{"formula": "monoclinic hafnium(IV) oxide", "case": "silicon–oxygen defect pair (Si_Hf–O_i), charge -1, spin 1/2, about C1 symmetry, nucleus: Hf with 8 O at 2.06 to 2.37 Å, 2.16 Å from the atom with the most spin", "xc": "HSE06", "remark": "this charge is never the stable one; the isotropic part lacks core polarization", "isotropic hyperfine coupling constant of ¹⁷⁷Hf [MHz]": -18.7, "¹⁷⁷Hf anisotropic hyperfine parameter b (A∥ = a + 2b) [MHz]": -0.56}